First-principles data

[r2SCAN] CuVZr [Amm2, No. 38]: maximum ρλ over the transport axes = 23.0 ×10⁻¹⁶ Ω m², transport spin polarization Pt = -15 %
[r2SCAN] Pd9Ti2Y [P4/mmm, No. 123]: maximum ρλ over the transport axes = 36.3 ×10⁻¹⁶ Ω m²
[r2SCAN] Ga2V8C3N3 [P-3m1, No. 164]: maximum ρλ over the transport axes = 307 ×10⁻¹⁶ Ω m²
[r2SCAN] Ga6PdRuBa2 [R-3m, No. 166]: maximum ρλ over the transport axes = 32.9 ×10⁻¹⁶ Ω m²